Computed values

* adsorbed CH2CCH on β-phase Mo2N(001) with a mixed Mo–N termination: RPBE//rev-vdW-DF2 (remark: the same calculation in rev-vdW-DF2 missed its lab check) formation energy (against CH4(g) and H2(g)) 3.40 eV
* a-InGaZnO4 obtained at a quenching rate of 270 K ps⁻¹, O atom (bonded to 1 In and 2 Ga at 1.84 to 2.18 Å), defect-free, quenched sample 4: r2SCAN (remark: such values missed their lab check; a learned potential made the glass) quadrupole coupling C_Q of ¹⁷O 5.94 MHz, field-gradient asymmetry η 0.46
* O interstitial in an amorphous In-Ga mixed oxide (In:Ga = 3:1 by moles of metal): DD-PBE0 (remark: a learned potential made the glass; not checked against measurements, and a related check on crystals missed) standard deviation over sites of the transition level (0/-2) 0.15 eV, standard deviation over sites of the transition level above valence band (0/-2) 0.12 eV
* reaction Al(CH3)3* → Al(CH3)2* + CH3* on Al/Ni-terminated NiAl(110) precovered with 8.5 CO per nm², 0.94 nm² cell: optB88-vdW//rev-vdW-DF2 (remark: the same calculation in rev-vdW-DF2 missed its lab check on clean surfaces' barriers; it may split as it lands; the barrier may be far too high, as the top wasn't joined to the reactant; no saddle, as the path falls straight to the products) energy of the proposed path's top above the adsorbed reactant 0.25 eV
* BuSH adsorbed on Ir(111), with a quarter layer of O in fcc hollows (2×2), coverage 0.98 per nm², intact: rev-vdW-DF2 (remark: not checked against measurements) adsorption energy (negative if bound) -1.79 eV
* isolated Nb⁰–Xe⁰ atom pair, lowest electronic state found, relative to the separate atoms: scalar-relativistic CCSD(T) (remark: not checked against measurements) interaction energy (1.4 Å apart) 62.75 eV, interaction energy (1.5 Å apart) 43.13 eV, interaction energy (1.6 Å apart) 29.68 eV, interaction energy (1.8 Å apart) 14.11 eV, interaction energy (2 Å apart) 6.401 eV, interaction energy (2.2 Å apart) 2.698 eV
* the reaction H2* → 2 H* on Al-terminated Al3Ta(110): RPBE//rev-vdW-DF2 (remark: not checked against measurements) reaction energy (each species adsorbed separately) 0.28 eV
* the gas-phase reaction BMe2(OPh) → BMe2 + OPh: PBE0-D3(BJ) (remark: not checked against measurements) bond dissociation enthalpy at 298 K 475.5 kJ/mol, reaction entropy at 298 K and 1 bar 181 J/(mol K)